Crystal & Symmetry & Theory & Result \\
\hline
lead carbodiimide (PbCN$_2$) & Pnma, no. 62 & HSE06 & computed least direct gap 2.87 eV \\
B$_6$Hf$_3$Ni$_{20}$ & Fm-3m, no. 225 & r2SCAN & magnetic moment 0.00 μB/atom \\
As$_4$Fe$_2$MgNa$_4$ & I-42m, no. 121 & r2SCAN+rVV10 & density 3.77 g/cm³; cohesive energy 3.00 eV/atom \\
Au$_3$Bi$_2$In$_3$Sn$_4$ & P3m1, no. 156 & r2SCAN & formation energy -0.10 eV/atom \\